First-principles data

With PBE, we obtain for Co4GeSi (P-6m2, No. 187) (at the lattice parameters of Pd4GeSi) a mean nearest-neighbour distance of 2.439 Å and an average first-shell bond length around the Co site of 2.777 Å.
Calculations on W2MoS5Se (Cm, No. 8) (under uniaxial strain of +2% in the [010] direction, other dimensions fixed) with PBE+D3(BJ) yield a mean nearest-neighbour distance of 2.415 Å, a shortest W–neighbor distance in the first coordination shell of 2.390 Å and a first-shell W bond distance (max.) of 2.539 Å.
Calculations on Pb3ZrTi2O9 (P4mm) (+2% biaxial strain in the (001) plane, other dimensions held) with PBEsol yield a mean nearest-neighbour distance of 2.056 Å, a shortest Ti–neighbor distance in the first coordination shell of 1.763 Å and a first-shell Ti bond distance (max.) of 2.033 Å.
Calculations on K3Li3PAs (R3m, No. 160) (+1.6% (0001) biaxial strain, out-of-plane dimension fixed) with PBEsol yield a mean nearest-neighbour distance of 2.786 Å, a shortest K–neighbor distance in the first coordination shell of 3.234 Å and a first-shell K bond distance (max.) of 4.026 Å.
With LDA, we obtain for a sheet of FeBi2Se4 (+6% biaxial strain in its plane) a mean nearest-neighbour distance of 2.766 Å, a thickness between the outermost atoms of 9.230 Å, a shortest Fe–neighbor distance in the first coordination shell of 2.679 Å and a first-shell Fe bond distance (max.) of 2.679 Å.
With PBEsol, we obtain for AlBNAs (Pmm2, No. 25) (at the lattice parameters of GaBNAs) a mean nearest-neighbour distance of 1.818 Å and a mean Al-site bond distance (CN = 2) of 2.031 Å.
Calculations on MgZn3O4 (Cc, No. 9) (-3% (001) biaxial strain, out-of-plane dimension fixed) with r2SCAN yield a mean nearest-neighbour distance of 1.929 Å, a shortest O–neighbor distance in the first coordination shell of 1.918 Å and a first-shell O bond distance (max.) of 1.959 Å.
Calculations on a two-dimensional crystal of GeSc2SeTe3 (strained -0.5% along both in-plane axes) with rev-vdW-DF2 yield a mean nearest-neighbour distance of 2.780 Å, a thickness between the outermost atoms of 11.06 Å, a shortest Te–neighbor distance in the first coordination shell of 2.773 Å and a first-shell Te bond distance (max.) of 3.021 Å.
With PBEsol, we obtain for a two-dimensional crystal of cadmium diiodide (strained +0.75% along both in-plane axes) a mean nearest-neighbour distance of 2.981 Å, a thickness between the outermost atoms of 3.381 Å, a shortest Cd–neighbor distance in the first coordination shell of 2.981 Å and a first-shell Cd bond distance (max.) of 2.981 Å.
Calculations on TaWO5 (Pmma, No. 51) (at the lattice parameters of RuWO5) with PBE yield a mean nearest-neighbour distance of 1.898 Å and a mean Ta-site bond distance (CN = 6) of 1.952 Å.
Calculations on SnS (Fm-3m) (on the lattice of GeS) with PBEsol yield a mean nearest-neighbour distance of 2.669 Å and a mean Sn-site bond distance (CN = 6) of 2.669 Å.
With r2SCAN, we obtain for TiCu (Amm2, No. 38) (under uniaxial strain of -3% in the [100] direction, other dimensions fixed) a mean nearest-neighbour distance of 2.591 Å, a shortest Cu–neighbor distance in the first coordination shell of 2.503 Å and a first-shell Cu bond distance (max.) of 2.856 Å.